Calculated properties

ordered AlSb0.25As0.75 (space group P-43m) by DFT-LDA (remark: doubtful: it includes the strain energy of another functional's geometry) => mixing energy relative to AlSb and AlAs in the F-43m structure 27.55 meV per atom
Al4Sb3As (space group P-43m) by revPBE (remark: doubtful: it includes the strain energy of another functional's geometry) => mixing energy relative to AlSb and AlAs in the F-43m structure 24.36 meV per atom